Calculated properties

[r2SCAN-D4] MOF Mg(pyz)2GeF₆: binding of CO2 = 48.8 kJ/mol, binding of C2H2 = 51.1 kJ/mol, binding of Xe = 31.1 kJ/mol
[r2SCAN-D4] K on Al in CHA-type silica with 0 Ge: binding of CO2 = 42.9 kJ/mol, density = 1.59 g/cm³, largest sphere that passes = 3.3 Å
[r2SCAN-D4] [Mg(NbOF₅)(pyrazine)2]_n (ε = +0.9%): binding of CO2 = 48.4 kJ/mol, binding of C2H2 = 50.7 kJ/mol, binding of Xe = 29.7 kJ/mol